Relaxed structures from a DFT study of Al(C2H5)3 adsorbed on Al-terminated Al3Ti(110) precovered with 2.9 N(CH3)2 per nm²

They can include metastable forms and reference structures, such as a clean host or a free molecule. Learned potentials proposed many of the starting structures, and made any amorphous part.

A slab (Al67C14H39N4Ti18), relaxed in rev-vdW-DF2 with the first 48 atoms held:
142
Lattice="10.842 0 0 -2.7105 12.9145 0 0 0 27.5" pbc="T T F"
Al 1.355 2.152 6
Al 4.066 2.152 6
Al 6.776 2.152 6
Al 9.487 2.152 6
Al -1.355 6.457 6
Al 1.355 6.457 6
Al 4.066 6.457 6
Al 6.776 6.457 6
Al -1.355 10.762 6
Al 1.355 10.762 6
Al 4.066 10.762 6
Al 6.776 10.762 6
Al 0 0 7.355
Ti 2.711 0 7.355
Al 5.421 0 7.355
Ti 8.132 0 7.355
Ti 0 4.305 7.355
Al 2.71 4.305 7.355
Ti 5.421 4.305 7.355
Al 8.132 4.305 7.355
Al 0 8.61 7.355
Ti 2.711 8.61 7.355
Al 5.421 8.61 7.355
Ti 8.131 8.61 7.355
Al 1.355 2.152 8.71
Al 4.066 2.152 8.71
Al 6.776 2.152 8.71
Al 9.487 2.152 8.71
Al -1.355 6.457 8.71
Al 1.355 6.457 8.71
Al 4.066 6.457 8.71
Al 6.776 6.457 8.71
Al -1.355 10.762 8.71
Al 1.355 10.762 8.71
Al 4.066 10.762 8.71
Al 6.776 10.762 8.71
Ti 0 0 10.066
Al 2.711 0 10.066
Ti 5.421 0 10.066
Al 8.132 0 10.066
Al 0 4.305 10.066
Ti 2.71 4.305 10.066
Al 5.421 4.305 10.066
Ti 8.132 4.305 10.066
Ti 0 8.61 10.066
Al 2.711 8.61 10.066
Ti 5.421 8.61 10.066
Al 8.131 8.61 10.066
Al 1.346 2.147 11.42
Al 9.499 2.148 11.419
Al 4.067 2.156 11.423
Al 6.777 2.157 11.42
Al 6.786 6.449 11.417
Al 1.354 6.451 11.39
Al 4.069 6.451 11.389
Al 9.469 6.45 11.401
Al -1.349 10.753 11.427
Al 1.35 10.756 11.418
Al 4.072 10.756 11.418
Al 6.766 10.756 11.427
Ti 2.716 0.023 12.73
Ti 8.127 0.044 12.734
Ti 0.004 4.353 12.721
Ti 2.71 8.59 12.743
Ti 8.123 8.645 12.7
Ti 5.415 4.319 12.802
Al 8.148 4.309 12.9
Al -0.013 8.601 12.854
Al 5.43 8.599 12.883
Al 8.13 12.899 12.939
Al 5.421 0.008 13.03
Al 2.693 4.289 13.002
Al 1.362 6.471 14.03
Al 4.048 6.471 14.021
Al 1.38 2.104 14.128
Al 4.069 2.153 14.09
Al 6.781 2.171 14.086
Al 9.491 2.15 14.138
Al 6.76 6.424 14.121
Al -1.341 6.481 14.097
Al 1.373 10.701 14.107
Al 4.019 10.701 14.102
Al -1.37 10.671 14.158
Al 6.761 10.712 14.167
N 0.032 2.108 15.627
N 8.148 6.449 15.588
N 0.047 10.559 15.605
N 5.327 10.66 15.614
H 8.315 4.35 15.836
H 0.1 8.446 15.846
H 5.309 12.774 15.846
H 10.796 0.006 15.941
H 0.107 4.222 15.862
H 5.313 8.554 15.904
H 8.046 8.551 15.906
H -0.048 12.65 15.895
C 8.25 5.258 16.45
C 0.204 9.36 16.448
C -0.006 0.937 16.527
C 0.127 3.313 16.482
H 2.857 5.149 16.469
C 8.083 7.617 16.488
C 5.204 9.478 16.489
C 0.073 11.735 16.491
C 5.208 11.866 16.459
H 5.336 5.814 16.626
H 4.014 0.963 16.792
H 7.907 2.419 16.815
Al 5.323 3.179 16.762
H 2.845 2.275 16.856
H 1.205 9.348 16.919
H 4.211 9.46 16.977
H 1.033 11.79 17.038
H 4.22 11.893 16.958
H 1.066 3.306 17.06
H 7.374 5.182 17.109
H 9.151 5.33 17.083
H 7.189 7.551 17.13
H 8.968 7.636 17.146
H 0.892 0.918 17.168
H 9.947 0.988 17.179
C 3.821 1.944 17.247
H 10.13 3.339 17.197
H -0.741 11.681 17.238
H 5.987 11.871 17.243
C 4.886 5.068 17.305
H -0.553 9.355 17.25
H 5.975 9.501 17.279
C 3.378 5.335 17.426
H 6.8 1.254 17.515
C 7.024 2.335 17.47
H 3.147 6.376 17.718
H 2.908 4.677 18.174
H 5.367 5.237 18.291
C 3.747 1.774 18.778
C 7.387 2.83 18.884
H 7.665 3.896 18.892
H 2.909 1.123 19.087
H 4.667 1.319 19.176
H 8.238 2.274 19.316
H 3.611 2.736 19.299
H 6.546 2.72 19.587

A slab (Al67C14H39N4Ti18), relaxed in rev-vdW-DF2 with the first 48 atoms held:
142
Lattice="10.842 0 0 -2.7105 12.9145 0 0 0 27.5" pbc="T T F"
Al 1.355 2.152 6
Al 4.066 2.152 6
Al 6.776 2.152 6
Al 9.487 2.152 6
Al -1.355 6.457 6
Al 1.355 6.457 6
Al 4.066 6.457 6
Al 6.776 6.457 6
Al -1.355 10.762 6
Al 1.355 10.762 6
Al 4.066 10.762 6
Al 6.776 10.762 6
Al 0 0 7.355
Ti 2.711 0 7.355
Al 5.421 0 7.355
Ti 8.132 0 7.355
Ti 0 4.305 7.355
Al 2.71 4.305 7.355
Ti 5.421 4.305 7.355
Al 8.132 4.305 7.355
Al 0 8.61 7.355
Ti 2.711 8.61 7.355
Al 5.421 8.61 7.355
Ti 8.131 8.61 7.355
Al 1.355 2.152 8.71
Al 4.066 2.152 8.71
Al 6.776 2.152 8.71
Al 9.487 2.152 8.71
Al -1.355 6.457 8.71
Al 1.355 6.457 8.71
Al 4.066 6.457 8.71
Al 6.776 6.457 8.71
Al -1.355 10.762 8.71
Al 1.355 10.762 8.71
Al 4.066 10.762 8.71
Al 6.776 10.762 8.71
Ti 0 0 10.066
Al 2.711 0 10.066
Ti 5.421 0 10.066
Al 8.132 0 10.066
Al 0 4.305 10.066
Ti 2.71 4.305 10.066
Al 5.421 4.305 10.066
Ti 8.132 4.305 10.066
Ti 0 8.61 10.066
Al 2.711 8.61 10.066
Ti 5.421 8.61 10.066
Al 8.131 8.61 10.066
Al 1.351 2.148 11.376
Al 4.067 2.158 11.396
Al 6.775 2.161 11.407
Al 9.478 2.157 11.421
Al 1.369 6.447 11.414
Al 4.054 6.445 11.401
Al -1.35 6.455 11.366
Al 6.777 6.452 11.447
Al 4.077 10.748 11.423
Al -1.349 10.756 11.438
Al 1.35 10.76 11.431
Al 6.771 10.751 11.453
Ti 8.126 0.034 12.731
Ti 2.708 0.054 12.733
Ti -0.006 4.311 12.748
Ti 2.708 8.608 12.708
Al 2.703 4.294 12.835
Ti 5.416 4.324 12.767
Ti 8.143 8.579 12.753
Al 8.124 4.333 12.94
Al 5.415 8.546 12.913
Al 0.017 8.611 12.892
Al 2.71 12.909 13.049
Al 8.124 12.9 13.037
Al 1.355 2.174 14.008
Al 4.078 2.188 14.04
Al -1.334 6.46 13.992
Al 6.778 2.212 14.071
Al 9.495 2.174 14.072
Al 1.336 6.395 14.119
Al 4.044 6.362 14.126
Al -1.396 10.708 14.146
Al 1.362 10.701 14.147
Al 4.013 10.682 14.098
Al 6.789 10.67 14.172
Al 6.788 6.442 14.334
N 2.675 6.26 15.616
N -0.02 10.726 15.606
N 5.349 10.722 15.572
H 5.337 12.847 15.668
H 2.666 4.139 15.784
H -0.016 12.852 15.764
H 2.649 8.351 15.977
H -0.079 8.632 15.972
H 5.387 8.642 16.045
N 6.867 6.582 16.177
H 8.067 8.311 16.225
C 5.239 11.98 16.338
C 2.612 5.026 16.43
C -0.013 11.966 16.416
H 5.59 4.948 16.521
C 2.639 7.409 16.545
C -0.067 9.578 16.533
C 5.284 9.615 16.545
H 10.583 0.375 16.642
H -0.321 4.467 16.611
H 8.849 5.002 16.552
H 1.334 2.34 16.745
H 4.256 12.037 16.842
H 6.554 1.337 16.939
Al 8.969 2.453 16.945
C 7.739 7.496 16.889
H 1.666 4.991 16.997
C 9.546 4.356 17.115
H 3.447 4.989 17.148
C 6.171 5.695 17.084
H 4.324 9.648 17.09
H -0.907 12.004 17.062
H 0.888 12.006 17.058
H 6.027 12.034 17.106
H 1.726 7.37 17.164
H 3.51 7.386 17.222
H -0.976 9.627 17.158
H 0.81 9.589 17.203
H 8.645 6.996 17.287
H 6.094 9.723 17.284
C 10.454 1.161 17.409
C 7.113 2.027 17.594
H 6.531 2.964 17.579
C 0.953 1.858 17.665
H 6.869 5.148 17.745
H 5.477 6.254 17.752
H 7.221 7.946 17.759
H 1.744 1.169 18.009
H 10.127 0.629 18.326
H 0.873 2.654 18.421
C 9.645 4.805 18.584
H -0.826 5.842 18.695
C 7.132 1.463 19.029
H 7.657 0.496 19.084
H 8.668 4.767 19.093
H -0.514 4.165 19.167
H 6.116 1.302 19.432
H 7.648 2.142 19.729

A slab (Al67C14H39N4Ti18), relaxed in rev-vdW-DF2 with the first 48 atoms held:
142
Lattice="10.842 0 0 -2.7105 12.9145 0 0 0 27.5" pbc="T T F"
Al 1.355 2.152 6
Al 4.066 2.152 6
Al 6.776 2.152 6
Al 9.487 2.152 6
Al -1.355 6.457 6
Al 1.355 6.457 6
Al 4.066 6.457 6
Al 6.776 6.457 6
Al -1.355 10.762 6
Al 1.355 10.762 6
Al 4.066 10.762 6
Al 6.776 10.762 6
Al 0 0 7.355
Ti 2.711 0 7.355
Al 5.421 0 7.355
Ti 8.132 0 7.355
Ti 0 4.305 7.355
Al 2.71 4.305 7.355
Ti 5.421 4.305 7.355
Al 8.132 4.305 7.355
Al 0 8.61 7.355
Ti 2.711 8.61 7.355
Al 5.421 8.61 7.355
Ti 8.131 8.61 7.355
Al 1.355 2.152 8.71
Al 4.066 2.152 8.71
Al 6.776 2.152 8.71
Al 9.487 2.152 8.71
Al -1.355 6.457 8.71
Al 1.355 6.457 8.71
Al 4.066 6.457 8.71
Al 6.776 6.457 8.71
Al -1.355 10.762 8.71
Al 1.355 10.762 8.71
Al 4.066 10.762 8.71
Al 6.776 10.762 8.71
Ti 0 0 10.066
Al 2.711 0 10.066
Ti 5.421 0 10.066
Al 8.132 0 10.066
Al 0 4.305 10.066
Ti 2.71 4.305 10.066
Al 5.421 4.305 10.066
Ti 8.132 4.305 10.066
Ti 0 8.61 10.066
Al 2.711 8.61 10.066
Ti 5.421 8.61 10.066
Al 8.131 8.61 10.066
Al 4.079 2.149 11.415
Al 1.363 2.154 11.398
Al 6.766 2.15 11.41
Al 9.481 2.154 11.389
Al 1.365 6.451 11.421
Al 4.051 6.455 11.411
Al 6.774 6.454 11.389
Al -1.349 10.751 11.418
Al 1.344 10.751 11.429
Al 4.073 10.756 11.43
Al 6.769 10.754 11.417
Al -1.351 6.448 11.456
Ti 2.707 0.04 12.713
Ti 8.138 0.033 12.708
Ti 5.426 4.347 12.713
Ti 2.71 8.653 12.726
Ti -0.003 4.304 12.78
Ti 8.129 8.597 12.76
Al 2.722 4.302 12.891
Al 0.008 8.589 12.903
Al 5.406 8.613 12.906
Al 2.712 12.903 12.92
Al 8.119 4.299 12.987
Al -2.707 12.901 13.007
Al 9.493 2.147 14.022
Al 1.351 2.152 14.042
Al 6.788 6.465 14.037
Al 4.05 2.124 14.121
Al 6.8 2.122 14.105
Al 1.336 6.445 14.135
Al 4.077 6.415 14.116
Al -1.383 10.707 14.103
Al 6.813 10.72 14.102
Al 9.474 6.435 14.152
Al 1.357 10.741 14.165
Al 4.075 10.746 14.173
N 5.437 2.101 15.591
N 2.71 6.385 15.608
N -0.07 10.716 15.61
N 5.512 10.744 15.62
H 5.389 4.215 15.789
H 5.531 12.862 15.833
H 5.45 0.003 15.94
H 2.65 4.274 15.872
H 2.833 8.491 15.893
H -0.019 8.614 15.873
H 5.545 8.643 15.933
H -0.124 12.828 15.862
H 8.61 3.07 16.409
C 5.458 3.32 16.426
C 5.444 0.946 16.508
C 2.621 5.192 16.477
C 2.814 7.567 16.492
C -0.145 9.526 16.474
C 5.623 9.574 16.511
C -0.205 11.913 16.467
C 5.644 11.959 16.452
H 6.337 6.026 16.669
H 0.278 3.22 16.822
H 6.64 11.992 16.935
H 6.39 3.373 17.01
H -1.126 9.471 16.98
H 6.602 9.577 17.026
H -1.189 11.917 16.974
H 4.61 3.311 17.132
H 1.681 5.205 17.051
H 3.74 7.507 17.091
H 4.55 0.968 17.155
H 6.335 0.981 17.157
H 3.461 5.181 17.192
H 1.963 7.606 17.19
H 0.579 11.918 17.245
H 4.878 11.965 17.247
C 9.014 3.5 17.349
Al 8.831 5.489 17.311
H 0.641 9.558 17.251
H 4.83 9.592 17.28
H 7.127 7.39 17.445
C 7.009 6.294 17.506
H 0.021 7.077 17.473
C -0.427 2.936 17.62
H 10.426 1.832 17.677
H 8.319 3.148 18.14
C -0.566 6.526 18.224
H -0.013 3.313 18.569
H 0.144 5.809 18.675
C 6.337 5.923 18.843
H 6.181 4.836 18.938
H 9.018 8.2 18.906
H 5.348 6.4 18.967
C -1.069 7.501 19.302
H 6.948 6.234 19.705
H -0.257 8.113 19.732
H 9.298 6.967 20.14

A slab (Al67C14H39N4Ti18), relaxed in rev-vdW-DF2 with the first 48 atoms held:
142
Lattice="10.842 0 0 -2.7105 12.9145 0 0 0 27.5" pbc="T T F"
Al 1.355 2.152 6
Al 4.066 2.152 6
Al 6.776 2.152 6
Al 9.487 2.152 6
Al -1.355 6.457 6
Al 1.355 6.457 6
Al 4.066 6.457 6
Al 6.776 6.457 6
Al -1.355 10.762 6
Al 1.355 10.762 6
Al 4.066 10.762 6
Al 6.776 10.762 6
Al 0 0 7.355
Ti 2.711 0 7.355
Al 5.421 0 7.355
Ti 8.132 0 7.355
Ti 0 4.305 7.355
Al 2.71 4.305 7.355
Ti 5.421 4.305 7.355
Al 8.132 4.305 7.355
Al 0 8.61 7.355
Ti 2.711 8.61 7.355
Al 5.421 8.61 7.355
Ti 8.131 8.61 7.355
Al 1.355 2.152 8.71
Al 4.066 2.152 8.71
Al 6.776 2.152 8.71
Al 9.487 2.152 8.71
Al -1.355 6.457 8.71
Al 1.355 6.457 8.71
Al 4.066 6.457 8.71
Al 6.776 6.457 8.71
Al -1.355 10.762 8.71
Al 1.355 10.762 8.71
Al 4.066 10.762 8.71
Al 6.776 10.762 8.71
Ti 0 0 10.066
Al 2.711 0 10.066
Ti 5.421 0 10.066
Al 8.132 0 10.066
Al 0 4.305 10.066
Ti 2.71 4.305 10.066
Al 5.421 4.305 10.066
Ti 8.132 4.305 10.066
Ti 0 8.61 10.066
Al 2.711 8.61 10.066
Ti 5.421 8.61 10.066
Al 8.131 8.61 10.066
Al 9.483 2.148 11.42
Al 1.355 2.151 11.37
Al 4.07 2.151 11.372
Al 6.781 2.152 11.389
Al 1.358 6.447 11.431
Al 4.061 6.445 11.439
Al 6.784 6.445 11.43
Al 9.473 6.445 11.437
Al -1.332 10.764 11.413
Al 4.05 10.767 11.404
Al 6.788 10.764 11.396
Al 1.348 10.767 11.502
Ti 8.158 0.021 12.748
Ti 2.717 0.063 12.724
Ti -0.017 4.284 12.741
Ti 8.133 8.636 12.73
Al 2.707 4.286 12.812
Ti 5.415 4.271 12.753
Al 8.124 4.284 12.848
Ti 2.712 8.604 12.75
Al 2.712 12.906 12.869
Al 0.027 0.003 12.974
Al 0.015 8.566 13
Al 5.406 8.591 13.088
Al 1.348 2.181 14.002
Al 4.079 2.163 14.002
Al 6.789 2.159 14.038
Al 6.811 10.77 14.035
Al 9.495 2.169 14.077
Al 1.308 6.268 14.149
Al 6.701 6.344 14.117
Al -1.37 10.741 14.085
Al 4.165 10.865 14.079
Al 4.028 6.397 14.192
Al 9.468 6.382 14.163
Al 1.478 10.683 14.41
N 8.042 6.356 15.598
N -0.119 10.786 15.641
H 3.003 4 15.721
N 2.64 6.096 15.651
N 3.042 11.062 15.706
H 2.668 -0.001 15.792
H 5.161 0.197 15.774
H 8.124 4.248 15.862
H 7.952 8.466 15.854
H -0.23 8.7 16.04
H 2.128 8.09 16.105
H 3.867 9.163 16.195
H 7.613 12.306 16.251
C 2.783 4.833 16.402
C -0.245 12.039 16.428
C 3.013 12.381 16.373
C 8.011 5.161 16.464
C 7.896 7.548 16.459
H 4.033 12.769 16.519
C 2.345 7.152 16.632
C -0.249 9.656 16.585
H 5.978 11.818 16.628
H -0.213 3.582 16.724
C 3.571 10.095 16.695
H -1.262 12.137 16.84
Al 9.064 1.474 16.946
H 0.73 2.114 16.949
H 1.855 4.598 16.952
H 7.05 5.101 17.006
H 6.919 7.533 16.978
C 6.811 12.435 17.005
H 3.615 4.913 17.126
H -1.199 9.73 17.142
H 8.831 5.197 17.204
H 1.456 6.875 17.231
H 8.69 7.568 17.227
H 4.47 10.511 17.183
H 6.499 2.088 17.252
C -0.177 2.645 17.304
H 3.189 7.308 17.327
H 0.574 9.667 17.321
H 0.463 12.036 17.272
H 2.536 12.3 17.364
H 2.835 9.87 17.486
C 7.4 2.087 17.892
H 7.549 3.143 18.175
H 7.612 10.847 18.321
C 7.283 11.902 18.367
C -0.057 2.955 18.807
H 8.134 12.482 18.764
H 6.981 0.199 18.953
H 0.827 3.576 19.042
H 6.485 11.954 19.124
C 7.129 1.269 19.17
H 9.902 3.502 19.179
H 0.029 2.039 19.414
H 6.232 1.616 19.711
H 7.973 1.333 19.877

A slab (Al67C14H39N4Ti18), relaxed in rev-vdW-DF2 with the first 48 atoms held:
142
Lattice="10.842 0 0 -2.7105 12.9145 0 0 0 27.5" pbc="T T F"
Al 1.355 2.152 6
Al 4.066 2.152 6
Al 6.776 2.152 6
Al 9.487 2.152 6
Al -1.355 6.457 6
Al 1.355 6.457 6
Al 4.066 6.457 6
Al 6.776 6.457 6
Al -1.355 10.762 6
Al 1.355 10.762 6
Al 4.066 10.762 6
Al 6.776 10.762 6
Al 0 0 7.355
Ti 2.711 0 7.355
Al 5.421 0 7.355
Ti 8.132 0 7.355
Ti 0 4.305 7.355
Al 2.71 4.305 7.355
Ti 5.421 4.305 7.355
Al 8.132 4.305 7.355
Al 0 8.61 7.355
Ti 2.711 8.61 7.355
Al 5.421 8.61 7.355
Ti 8.131 8.61 7.355
Al 1.355 2.152 8.71
Al 4.066 2.152 8.71
Al 6.776 2.152 8.71
Al 9.487 2.152 8.71
Al -1.355 6.457 8.71
Al 1.355 6.457 8.71
Al 4.066 6.457 8.71
Al 6.776 6.457 8.71
Al -1.355 10.762 8.71
Al 1.355 10.762 8.71
Al 4.066 10.762 8.71
Al 6.776 10.762 8.71
Ti 0 0 10.066
Al 2.711 0 10.066
Ti 5.421 0 10.066
Al 8.132 0 10.066
Al 0 4.305 10.066
Ti 2.71 4.305 10.066
Al 5.421 4.305 10.066
Ti 8.132 4.305 10.066
Ti 0 8.61 10.066
Al 2.711 8.61 10.066
Ti 5.421 8.61 10.066
Al 8.131 8.61 10.066
Al 4.079 2.149 11.416
Al 6.766 2.149 11.415
Al 1.362 2.151 11.4
Al 9.481 2.153 11.403
Al -1.35 6.452 11.424
Al 1.363 6.45 11.419
Al 4.05 6.453 11.411
Al 6.774 6.454 11.395
Al -1.349 10.753 11.42
Al 1.346 10.754 11.43
Al 4.073 10.754 11.431
Al 6.77 10.754 11.42
Ti 2.708 0.041 12.721
Ti 8.138 0.026 12.714
Ti 5.424 4.35 12.716
Ti 2.708 8.647 12.724
Ti -0.007 4.305 12.773
Ti 8.131 8.592 12.758
Al 2.721 4.303 12.882
Al 0.01 8.602 12.898
Al 5.404 8.61 12.894
Al 2.711 12.903 12.929
Al 8.118 4.3 12.993
Al 8.133 12.9 13.017
Al 9.495 2.149 14.046
Al 1.351 2.156 14.045
Al 6.783 6.468 14.038
Al 4.058 2.137 14.127
Al 6.81 2.114 14.111
Al 1.327 6.427 14.119
Al 4.071 6.431 14.124
Al 9.475 6.452 14.087
Al -1.387 10.703 14.111
Al 6.807 10.703 14.112
Al 1.353 10.73 14.17
Al 4.068 10.734 14.174
N 5.449 2.116 15.601
N 2.691 6.342 15.605
N -0.077 10.715 15.624
N 5.498 10.691 15.628
H 2.746 4.225 15.806
H 5.458 4.232 15.798
H -0.103 12.831 15.845
H 5.429 0.018 15.949
H 2.695 8.439 15.949
H -0.079 8.612 15.929
H 5.465 8.584 15.898
H 5.556 12.802 15.878
C 5.535 3.335 16.431
C 2.606 5.121 16.428
C 5.452 0.961 16.517
C 2.662 7.499 16.522
C -0.152 9.542 16.513
C 5.569 9.501 16.496
C -0.194 11.925 16.464
C 5.633 11.887 16.485
H 8.903 3.712 16.623
H 1.615 5.051 16.91
H 6.498 3.367 16.97
H 6.506 5.92 16.998
H 6.542 9.459 17.021
H 6.615 11.89 16.995
H -1.176 11.951 16.974
H 6.359 0.975 17.147
H 1.742 7.481 17.131
H -1.112 9.532 17.062
H 4.573 0.999 17.183
H 0.431 3.022 17.202
H 4.722 3.35 17.178
H 3.375 5.137 17.22
H 3.524 7.464 17.212
H 0.594 11.933 17.238
H 8.29 7.615 17.343
H 4.767 9.528 17.255
H 0.667 9.57 17.254
H 4.845 11.897 17.259
H 10.162 1.693 17.551
C 9.242 3.697 17.678
C -0.418 2.727 17.839
C 6.635 6.372 17.995
H 5.869 7.16 18.091
H 8.37 3.313 18.247
C 8.062 6.915 18.17
Al 9.508 5.562 18.288
H 6.387 5.593 18.735
H -0.051 2.694 18.877
H 1.159 5.587 19.023
H 8.126 7.53 19.088
H 0.613 8.098 19.088
C 0.218 5.969 19.454
C 0.398 7.419 19.928
H 0.05 5.316 20.337
H -0.511 7.805 20.415
H 1.224 7.529 20.65

A slab (Al67C14H39N4Ti18), relaxed in rev-vdW-DF2 with the first 48 atoms held:
142
Lattice="10.842 0 0 -2.7105 12.9145 0 0 0 32.5" pbc="T T F"
Al 1.355 2.152 6
Al 4.066 2.152 6
Al 6.776 2.152 6
Al 9.487 2.152 6
Al -1.355 6.457 6
Al 1.355 6.457 6
Al 4.066 6.457 6
Al 6.776 6.457 6
Al -1.355 10.762 6
Al 1.355 10.762 6
Al 4.066 10.762 6
Al 6.776 10.762 6
Al 0 0 7.355
Ti 2.711 0 7.355
Al 5.421 0 7.355
Ti 8.132 0 7.355
Ti 0 4.305 7.355
Al 2.71 4.305 7.355
Ti 5.421 4.305 7.355
Al 8.132 4.305 7.355
Al 0 8.61 7.355
Ti 2.711 8.61 7.355
Al 5.421 8.61 7.355
Ti 8.131 8.61 7.355
Al 1.355 2.152 8.71
Al 4.066 2.152 8.71
Al 6.776 2.152 8.71
Al 9.487 2.152 8.71
Al -1.355 6.457 8.71
Al 1.355 6.457 8.71
Al 4.066 6.457 8.71
Al 6.776 6.457 8.71
Al -1.355 10.762 8.71
Al 1.355 10.762 8.71
Al 4.066 10.762 8.71
Al 6.776 10.762 8.71
Ti 0 0 10.066
Al 2.711 0 10.066
Ti 5.421 0 10.066
Al 8.132 0 10.066
Al 0 4.305 10.066
Ti 2.71 4.305 10.066
Al 5.421 4.305 10.066
Ti 8.132 4.305 10.066
Ti 0 8.61 10.066
Al 2.711 8.61 10.066
Ti 5.421 8.61 10.066
Al 8.131 8.61 10.066
Al 1.347 2.144 11.42
Al 4.073 2.144 11.42
Al 6.769 2.145 11.433
Al 9.491 2.144 11.434
Al 1.349 6.457 11.412
Al 4.073 6.455 11.406
Al 6.788 6.454 11.42
Al 9.475 6.453 11.414
Al -1.359 10.759 11.401
Al 1.357 10.756 11.412
Al 4.075 10.754 11.418
Al 6.762 10.759 11.413
Ti 8.126 0.027 12.731
Ti 0.002 4.327 12.724
Ti 5.421 4.345 12.733
Ti 8.131 8.651 12.718
Ti 2.703 8.612 12.779
Ti -0.004 12.895 12.763
Al 8.131 4.299 12.941
Al 5.43 8.612 12.886
Al 2.718 12.903 12.895
Al 8.11 12.906 12.893
Al 2.71 4.294 13.008
Al -0.017 8.601 12.975
Al -1.355 10.765 14.049
Al 1.379 2.089 14.111
Al 4.036 2.096 14.109
Al -1.324 6.42 14.114
Al 1.367 6.459 14.064
Al 4.062 6.46 14.056
Al 6.777 6.459 14.143
Al 4.035 10.727 14.127
Al 6.763 10.726 14.142
Al 1.337 10.752 14.067
Al 6.771 2.105 14.172
Al 9.487 2.107 14.176
N 0.074 2.056 15.637
N 5.34 2.073 15.633
N 8.174 6.442 15.626
N 5.374 10.629 15.638
H 8.229 8.56 15.839
H 0.11 4.165 15.886
H 5.34 4.187 15.861
H 5.378 8.512 15.852
H -2.658 12.863 15.91
H 2.607 12.884 15.925
H 8.123 4.343 15.966
H 5.375 12.727 15.975
C 0.155 0.867 16.505
C 5.232 0.895 16.512
C 0.193 3.253 16.494
C 5.246 3.281 16.477
C 8.164 5.283 16.537
C 8.311 7.656 16.46
C 5.278 9.415 16.471
C 5.358 11.789 16.551
H 1.13 0.831 17.025
H 4.254 0.885 17.029
H 1.171 3.267 17.01
H 4.271 3.317 17
H -1.548 7.667 16.965
H 4.299 9.373 16.984
H 6.045 3.278 17.24
H 7.289 5.331 17.209
H 9.074 5.28 17.162
H 7.525 7.679 17.235
H 6.072 9.415 17.238
H 4.449 11.768 17.178
H 6.234 11.761 17.222
H 6.028 0.913 17.278
H 10.199 0.892 17.268
H -0.6 3.255 17.263
H 0.799 8.04 18.578
H -0.493 9.248 18.553
H 7.932 10.493 19.13
H -1.405 11.42 19.142
C 0.284 8.8 19.189
H 1.02 9.594 19.397
H 7.894 12.235 19.452
C 8.464 11.31 19.645
H -0.987 7.372 20.227
C -0.298 8.204 20.484
H 0.502 7.71 21.065
C -2.215 11.034 21.15
H 7.636 11.043 21.642
H -1.679 11.877 21.627
Al -1.316 9.366 21.723
H -1.151 6.659 23.439
C -1.516 8.82 23.613
H 8.241 8.746 23.82
H 0.277 7.586 23.909
C -0.815 7.519 24.038
H -1.182 9.657 24.254
H -1 7.27 25.096
